{"compound": "K2HfCl2I4", "space_group": "C2/m", "system": "+2.4% uniaxial strain along [001]", "method": "G0W0+BSE", "lowest direct exciton binding energy [eV]": 1.037, "EX (lowest bright state) [eV]": 3.515, "n_BSE(589 nm)": 1.965}
{"compound": "Ca2LaTaO6", "space_group": "R-3", "system": "+0.8% biaxial strain in the (0001) plane", "method": "HSE06+BSE", "remark": "doubtful", "lowest direct exciton binding energy [eV]": 0.779, "EX (lowest bright state) [eV]": 4.609, "n_BSE(589 nm)": 2.152}
{"compound": "CaPb2WO6", "space_group": "C2/m", "method": "HSE06+BSE", "lowest direct exciton binding energy [eV]": 0.447, "EX (lowest bright state) [eV]": 3.113, "n_BSE(589 nm)": 2.607}
{"compound": "YTaO4", "space_group": "I41/amd", "system": "on the lattice of YVO4", "method": "HSE06+BSE", "lowest direct exciton binding energy [eV]": 0.752, "EX (lowest bright state) [eV]": 5.856, "n_BSE(589 nm)": 2.042}
{"compound": "CaV2O6", "space_group": "C2/m", "system": "-3% biaxial strain in the (001) plane", "method": "HSE06+BSE", "lowest direct exciton binding energy [eV]": 1.778, "EX (lowest bright state) [eV]": 2.793, "n_BSE(589 nm)": 2.150}
{"compound": "RbCdSbBr3Cl3", "space_group": "P1", "method": "HSE06+BSE", "lowest direct exciton binding energy [eV]": 0.933, "EX (lowest bright state) [eV]": 3.039, "n_BSE(589 nm)": 2.221}
{"compound": "CIN", "space_group": "R3m", "system": "at 4 GPa", "method": "HSE06+BSE", "lowest direct exciton binding energy [eV]": 1.000, "EX (lowest bright state) [eV]": 4.482, "n_BSE(589 nm)": 2.237}
{"compound": "zinc-blende beryllium monoxide", "system": "at 8 GPa", "method": "HSE06+BSE", "lowest direct exciton binding energy [eV]": 0.646, "EX (lowest bright state) [eV]": 9.212, "n_BSE(589 nm)": 1.816, "experiment": "BeO (bromellite (wurtzite type), P63mc) at ambient pressure: refractive index = 1.719 (at 589 nm); BeO (wurtzite, P63mc) at ambient pressure: exciton binding energy = 175 meV"}
{"compound": "NaAlO2 (sodium aluminum dioxide)", "space_group": "I-42d", "method": "HSE06+BSE", "lowest direct exciton binding energy [eV]": 0.904, "n_BSE(589 nm)": 1.715, "experiment": "NaAlO2 (Pna21): refractive index = 1.566 (at 589 nm)"}
{"compound": "Zn2As2O7 (zinc pyroarsenate)", "space_group": "C2/m", "method": "G0W0+BSE", "lowest direct exciton binding energy [eV]": 0.449, "n_BSE(589 nm)": 1.850}
{"compound": "RbSnAlF6", "space_group": "P1", "system": "on the lattice of CsSnAlF6", "method": "HSE06+BSE", "lowest direct exciton binding energy [eV]": 1.591, "EX (lowest bright state) [eV]": 4.423, "n_BSE(589 nm)": 1.692}
{"compound": "BaPbF6 (barium hexafluoroplumbate(IV))", "space_group": "R-3", "system": "+6.75% shear strain between [1-100] and [0001]", "method": "HSE06+BSE", "lowest direct exciton binding energy [eV]": 2.091, "EX (lowest bright state) [eV]": 3.693, "n_BSE(589 nm)": 1.733}